Simulation summary

bare α-Al2O3(0001), reaction BCl3 → BCl2* + Cl* (dissociative adsorption), 1.37 nm² cell / ωB97M-V//r2SCAN+rVV10 (remark: not checked against measurements) / adsorption energy before reaction (negative if bound): -2.09 eV
polar orthorhombic (Pca21) HfO2 with Ba on 3.12% of the cation sites and Mo on 3.12% of the cation sites, stress-free, one quasi-random Hf30BaMoO64 cell, uniform polarization reversal with oxygen crossing the cation planes, through Pbcm / DFT-LDA (remark: the same calculation in r2SCAN+rVV10 missed its lab check; real films switch at far lower fields) / intrinsic coercive field from the path's steepest slope (forward): 17.7 MV/cm / intrinsic coercive field from the path's steepest slope (backward): 20.4 MV/cm
an intermediate of the gas-phase ligand exchange Hf(N(CH3)2)3Cp + AlH3 → HfH(N(CH3)2)3 + AlH2Cp, singlet, with both the old and the new bonds / PBE0-D3(BJ)//ωB97X-D3(BJ) (remark: not checked against measurements) / enthalpy at 298 K relative to the separated reactants: -34.2 kJ/mol
intermediate in the gas-phase exchange of ligands between TaH2I3 and BH3 to give TaH3I2 and BH2I, singlet, with both the old and the new bonds / ωB97X-D3(BJ) / Ta-I distance (bond that the reaction breaks): 2.86 Å / Ta-I Mayer bond order (bond that the reaction breaks): 0.55 / B-H distance (bond that the reaction breaks): 1.26 Å / B-H Mayer bond order (bond that the reaction breaks): 0.64 / Ta-H distance (bond that the reaction forms): 2.01 Å / Ta-H Mayer bond order (bond that the reaction forms): 0.29